Simulation summary

PBEsol on HSE06 geometries predicts that Au on Si's site next to N on Si's site in diamond cubic Si (Fd-3m) (charge -1, spin 1/2, about Cs symmetry, nucleus: Si with 4 Si at 2.35 to 2.37 Å, 3.78 Å from the atom with the most spin, mean of 2 alike) (remark: the isotropic part lacks core polarization) has an isotropic part of the ²⁹Si hyperfine tensor of -20.4 MHz and a silicon-29 dipolar hyperfine coupling constant (A∥ − A_iso)/2 of -3.39 MHz. ωB97M-V//r2SCAN+rVV10 gives XeF2 adsorbed on chlorinated rutile TiO2(110), with 2.6 terminal Cl and 2.6 bridging Cl per nm² (coverage 0.87 per nm², reacted: split into Xe (unbound) and 2 × F (on Ti), 2 Xe-F bonds opened) (remark: not checked against measurements; depends on the slab's thickness; other products may be lower) a reaction energy for chemisorption from the gas, with reaction at the surface (negative = exothermic) of -4.23 eV. r2SCAN+rVV10//rev-vdW-DF2 gives an adlayer of atomic Br on Mo(110) (1.12 nm² cell) an average formation energy per adsorbate with respect to Br2 gas, 0.9 adsorbates/nm² of -3.07 eV, an average formation energy per adsorbate with respect to Br2 gas, 1.8 adsorbates/nm² of -3.10 eV, an average formation energy per adsorbate with respect to Br2 gas, 3.6 adsorbates/nm² of -3.11 eV, an average formation energy per adsorbate with respect to Br2 gas, 5.3 adsorbates/nm² of -3.04 eV, an average formation energy per adsorbate with respect to Br2 gas, 6.2 adsorbates/nm² of -2.96 eV and an average formation energy per adsorbate with respect to Br2 gas, 7.1 adsorbates/nm² of -2.92 eV. r2SCAN + T-matrix and Boltzmann transport predicts that the point defect Ge_Sb in AlSb (F-43m, No. 216) (q = -1, defect density 1×10²⁰ cm⁻³, without phonon-carrier scattering) (remark: this method missed its lab check on dopants that give free carriers; the defect's scattering is probably a little low) has a lattice contribution to thermal conductivity at 300 K including boundary scattering with Lb = 20 nm of 5.42 W m⁻¹ K⁻¹, a lattice contribution to thermal conductivity at 300 K including boundary scattering with Lb = 100 nm of 13.5 W m⁻¹ K⁻¹ and a lattice contribution to thermal conductivity at 300 K including boundary scattering with Lb = 1000 nm of 27.6 W m⁻¹ K⁻¹. HSE06 ΔSCF gives an Al atom (bonded to 2 O at 1.76 to 1.86 Å and 2 As at 2.41 to 2.47 Å; 0.3 Å into the amorphous Al2O3 from the interface) in a stack of Al2O3 on the As-terminated GaAs(001) surface (remark: atoms' shifts narrowly missed their lab check; one small model of the interface; the frozen core made Al's shifts 12% off in test molecules) an Al 2p chemical shift from the average binding energy in the bulk-like region of the amorphous Al2O3 of -2.01 eV. one-shot HSE06 on r2SCAN+rVV10 orbitals and geometries gives a free-standing (110) film of 10 cation layers cut from zinc blende (F-43m) AlN (2×2 slab with H2O adsorbed on both sides, 3 per 54 Å² on each, indexed to a 4.4 × 4.4 × 4.4 Å cell) (remark: not checked against measurements; sensitive to the arrangement of H) an IE shift vs. bare film (from bulk Ev, avg. of both faces) of 0.07 eV. ωB97M-V//ωB97X-D3(BJ) gives gaseous CoCl(CO)2⁺ (cation of: dicarbonylchlorocobalt) a GS spin multiplicity of 4. CCSD(T)//ωB97X-D3(BJ) predicts that the unimolecular decomposition of CH2FCH=CH2 to CH2FCCH2 + H in the gas phase (parent molecule: 3-fluoropropene) (remark: not checked against measurements) has a bond dissociation energy at 0 K of 4.65 eV. r2SCAN + Boltzmann transport with a constant mean free path gives RbCu4S3 (P4/mmm, No. 123) (DFT-r2SCAN optimised crystal structure) (remark: this method missed its lab check; so anisotropic that a polycrystal's value can lie far from the mean) an initial slope dρ_H/dB of the ordinary Hall resistivity for B ∥ a at 295 K (negative if electron-like) of 11.1 ×10⁻¹⁰ m³/C, a low-field ordinary Hall coeff. (295 K, B ∥ c, n-type negative) of 7.22 ×10⁻¹⁰ m³/C and a directionally averaged low-field Hall coefficient R0 at T = 295 K of 9.77 ×10⁻¹⁰ m³/C. optB86b-vdW on r2SCAN geometries predicts that the point defect Mn_Ni in NiAl (Pm-3m, No. 221) (element-rich limits at μi = μi(pure element) or where a vacancy formation energy reaches zero, other compounds neglected) (remark: not checked against measurements) has a Mn impurity formation energy in the Ni-rich limit, referenced to bulk Mn of 1.25 eV and a Mn impurity formation energy in the Al-rich limit, referenced to bulk Mn of 0.19 eV. HSE06 gives interstitial O in beta-Si3N4 (P63/m) (charge +1, spin 1/2, about C1 symmetry, nucleus: N with 3 Si at 1.70 to 1.75 Å, 3.29 Å from the atom with the most spin) an isotropic part of the nitrogen-14 hyperfine tensor of 4.30 MHz, a ¹⁴N anisotropic hyperfine constant b (A∥ = a + 2b) of 1.13 MHz, a ¹⁴N quadrupole coupling constant e²qQ/h of -2.24 MHz, an electric field gradient asymmetry parameter of 0.27, a spin-up minus spin-down electron count in the atom's Voronoi cell of 0.018 electrons and a s-orbital spin population in the atom's PAW sphere of 0.002 electrons. r2SCAN ΔSCF on r2SCAN+rVV10 geometries predicts that a surface In atom (bonded to 4 O; 0.7 Å below the adsorbate-free surface's top heavy atom) beside reacted GaEt3 (split into C4H10Ga (on O) and C2H5 (on Ga)) on bare a-InGaZnO4 (at a coverage of 0.86/nm²) (remark: its lab check passed, but had no case like this; one small patch, and a learned potential made the glass; other products may be lower) has an In 3d5/2 binding energy shift relative to the substrate peak of 0.27 eV, an initial-state component of the In 3d5/2 binding energy shift with respect to the substrate line of 0.22 eV and a final-state (screening) contribution to the In 3d5/2 binding energy shift from the substrate line of 0.05 eV. HSE06 at r2SCAN's lattice gives S_C-N_C in 4H-SiC (4H polytype, charge +1, Cs symmetry, local vibrational mode: the 2nd highest of 2, in a phonon gap) (remark: its lab check passed, but had no case like this) an ω_harm (96-site cell, 1 k-point) of 654 1/cm. r2SCAN-D4/SMD//B3LYP-D4 gives Ga(OH)2(H2O)–PH2 + H2O (aqueous Ga–P cleavage, GaP cluster model) (3 extra explicit H2O, pure water, hydrolysis reaction) (remark: this method missed its lab check; in ωB97M-V/SMD it lies below a neighboring minimum, so is no barrier from that side; includes the metal's uptake of water; the metal may hold too few waters) a Gibbs free energy of TS2 (Ga–P bond cleavage) relative to the separated reactants at 25 °C of -2.0 kJ mol⁻¹. harmonic transition-state theory on rev-vdW-DF2 gives the reaction Ru(CH3NC(CH3)NCH2)(Me-amd)* → Ru(Me-amd)* + CH3NC(CH3)NCH2* on Ru(0001) (Me-amd: N,N'-dimethylacetamidinate) (remark: this method missed its lab check on barriers) a log10(kf/s⁻¹) at 200 °C of 5.3, a log10(kf/s⁻¹) at 300 °C of 7.1, a log10(kf/s⁻¹) at 400 °C of 8.4 and a log10 of the reverse rate constant in s⁻¹ at 300 °C, per site at unit coverages of 6.3. r²SCAN gives Na incorporated on the Co sublattice in CoSi$_{2}$ (Fm$\bar{3}$m) a q_Bader(Na) of 0.72 e, a magnetic moment on the Na atom of 0.0 μB, a V_rel of 18.1 Å³ and a shortest Na-Si interatomic distance of 2.56 angstrom. r2SCAN+rVV10 gives calcium-doped ZrO2 in the polar Pca2_1 phase, Ca on 3.12% of cation sites with compensating V_O on 1.56% of O sites ((111) film, -3% biaxial strain, one Zr31CaO63 SQS) a volume per cation of 32.96 Å³, an average polar anion displacement relative to the fluorite structure of 0.287 angstrom and a σ∥ (mean in-plane stress, tensile positive) of -12.1 GPa. HSE06 on r2SCAN+rVV10 geometries gives a free-standing (001) film of 6 cation layers cut from polar orthorhombic (Pca21) HfO2 (polar axis c, 1×2 cell, with 1 × (F⁻ added on the positive face and O replaced by F on the negative face) per 52 Å² cell) (remark: not checked against measurements; the k-mesh can miss a band edge) an electron affinity from the bulk CBM at the positive polar surface of 2.93 eV and an electron affinity χ of the negatively poled surface, referenced to the bulk conduction band minimum of 3.15 eV. r2SCAN + defect scattering theory gives the point defect Cu_Nb in Al3Nb (I4/mmm, No. 139) (D0_22 structure) (remark: not checked against measurements; only the initial slope, as a whole at.% may add far less; may not be converged with the cell's size) a Δρ0,avg/c in the dilute limit of 90.4 μΩ cm per at.%, a dρ_0,a/dc (c → 0) of 102 μΩ cm per at.% and a c-axis residual resistivity per atomic percent in the dilute limit of 67.4 μΩ cm per at.%. transition-state theory on r2SCAN+rVV10 predicts that HfCl4 adsorbed on a full inhibitor layer of acetic acid (bound by AcOH → C2H3O2* + H*; 3.2 per nm²), less one molecule per cell, on clean (001) surface of C54-type TiSi2 (A = 1.57 nm², P = 10 Pa) (remark: not checked against measurements; the slab has a lower form; with estimated vibrations) has a log10 θ_mol,eq (fractional, non-reactive) at 250 °C of 0.0. rev-vdW-DF2 predicts that the band of the bend of OH bonded to three Zn (the higher in wavenumber of 2 such; one mode per cell) at the reacting site after the step O-H* + SiMe3(NMe2) → O-SiMe3* + HNMe2 on hydroxyl-covered wurtzite-type ZnO(0001) with 5.6 bridged OH groups per nm² (cell covering 1.1 square nanometres) (remark: not checked against measurements; the slab has an unscreened polarization field; the product may have lower forms) has an out-of-plane IR intensity per cell of 0.2 km/mol. HSE06 on r2SCAN+rVV10 geometries gives wurtzite GaN with Zn on 8.33% of the cation sites and Nb on 4.17% of the cation sites (stress-free, one quasi-random Ga42Zn4Nb2N48 cell) (remark: this method missed its lab check) a theoretical energy band gap (counting any defect levels) of 3.01 eV. PBEsol on HSE06 geometries predicts that N on O's site next to interstitial H in HfSiO4 (I41/amd) (charge -1, spin 1/2, about C1 symmetry, nucleus: Si with 4 O at 1.61 to 1.63 Å, 3.68 Å from the atom with the most spin) (remark: this charge is never the stable one; not a gapped ground state in this method) has a spin-up minus spin-down electron count in the atom's Voronoi cell of 0.008 electrons. RPBE-D3//r2SCAN+rVV10 predicts that HF on 1L h-BN, free-standing (not dissociated, surface concentration 0.74E14 cm-2) (remark: not checked against measurements) has an Ead (negative values indicate attraction to the surface) of -0.21 eV. LDA gives the rock-salt phase of MgO (coherently strained (111) film, biaxial ε∥ = +2%, R-3m symmetry, referred to pseudocubic axes with c ≥ b ≥ a) (remark: not checked against measurements) a lattice constant a of 4.207 angstrom, a unit-cell edge length b of 4.207 angstrom, a lattice constant c of 4.207 angstrom, a cell volume per formula unit of 18.60 Å³ and a largest cell-angle deviation Δθ_max from 90° of 1.0 °. r2SCAN+rVV10 predicts that the reaction Ru(C5H5)(C5H4)* + H2 → RuH(C5H4)* + CpH on Cu2O(100) with 5.6 bridging OH per nm² (a model of copper's native oxide), carrying the product of RuCp2 → C10H9Ru* + H* (by C-H scission, and then H2O leaves to the gas, taking the surface's OH with it) (cell footprint 1.43 nm²) (remark: not checked against measurements; the precursor's own reaction is doubtful) has an activation barrier relative to the adsorbed state of 1.62 eV, an ETS − E(separated reactants) of 1.55 eV, a reaction energy before product desorption, relative to the separated reactants of 1.28 eV, a reaction energy including product desorption, relative to the separated reactants of 2.44 eV and a ΔE_des (gaseous product) of 1.16 eV. TASK on r2SCAN geometries predicts that GaAs (F-43m) with 6.25% of the Ga atoms replaced by Mg (1.4×10²¹ cm⁻³) (periodic neutral impurities, r2SCAN lattice of the undoped host, spin-orbit coupling neglected) (remark: not checked against measurements) has a cell volume times rms matrix element of the dopant potential between valence states separated by 0.78 Å⁻¹ and lying 0.29 eV from the band edge of 51 eV Å³. r2SCAN+rVV10 predicts that w-GaN with a 180° domain wall on (31-40) (IDB*-type boundary kinked every 3½ cells, advancing by displacement of its kinks, biaxially strained by +5% in the plane normal to the polar axis) (remark: not checked against measurements; small changes of the gap are unreliable) has a theoretical energy band gap (of a single domain, on the supercell's k-mesh) of 1.70 eV, a theoretical energy band gap (with the walls, on the supercell's k-mesh) of 1.67 eV, an E_VBM − E_VBM(single domain) of 0.03 eV and a change in conduction band minimum from the single-domain value of 0.00 eV. r²SCAN gives interfacial Cl at coincident Ir(111)/TiN(001) (preferred site, area per solute 1.02 nm², surface cell ratio 16:11, relative rotation 4.3°, residual TiN strain 3.6% / 0.3%) (remark: an idealized interface, with no sites tried inside the TiN) a d_min(Cl-Ti) at the Cl solute of 2.33 angstrom, a d_min(Cl-Ir) at the Cl solute of 2.33 angstrom, a d_min(Cl-N) at the Cl solute of 2.88 angstrom, an atoms-in-molecules (AIM) charge of the Cl solute atom of -0.50 e and an atomic volume of the Cl solute (Voronoi) of 15.9 Å³. HSE06 predicts that the point defect Ru_Sr in cubic perovskite SrTiO3 (remark: less sure for a partly filled d or f shell; a charge may not be stable; the host's gap is unsure) has an acceptor level (0/-) above Ev of 3.12 eV, an acceptor level (0/-) below Ec of 0.21 eV, a double acceptor level (-/2-) above Ev of 3.29 eV and a double acceptor level (-/2-) below Ec of 0.04 eV. PBEsol gives rutile TiO2 with 2 Al for Ti and 1 O vacancy in 16 formula units (lowest arrangement found, (100) film at +1% biaxial strain, space group P1, the ideal rutile cell's axes) (remark: not checked against measurements; the rutile cell can't hold a distortion that may lower it) a lattice constant a of 4.529 angstrom, a unit-cell edge length b of 4.626 angstrom, a lattice constant c of 2.962 angstrom, a cell volume per formula unit of 31.02 Å³ and a largest cell-angle deviation Δθ_max from 90° of 1.1 °. In the lab, Pd2Si (P-62m) shows a work function of 5.1 eV (approximate mid-value of reported values). optB88-vdW//rev-vdW-DF2 gives the Pd2Si(10-10) surface (P-62m, No. 189) (outer planes as cut: Pd/Pd/Si/Pd at depths of 0.0/1.2/1.5/1.9 Å) (remark: not checked against measurements) a vacuum work function of 4.84 eV.